Computed values

Crystal	Space group	Functional	⟨d_NN⟩ (Nb site, 6-fold coordination) [Å]
W2NbSe6	No. 8	r2SCAN+D3(BJ)	2.576
Nb3SnO8	No. 3	r²SCAN	2.047
BaLaFeNbO6	No. 8	r²SCAN	2.002
NbTaV2C4	C2/m	r²SCAN	2.206